Computed values

compound & space group & theory & wavenumber of the lowest-lying optical phonon at the Brillouin zone centre (negative if imaginary) [cm^-1] \\
\hline
PtIn4 & P4/nbm & PET-OMat-S (machine-learned potential) & 37.81 \\
NbCu2 & P6/mmm & PET-MAD-S 1.6 (machine-learned potential) & 93.20 \\
monoclinic Mo3S2SeTe3 & Cm, no. 8 & rVV10 & 77.07 \\
Ti2IrGe2 & P4/mnc & DFT (PBEsol) & 77.47 \\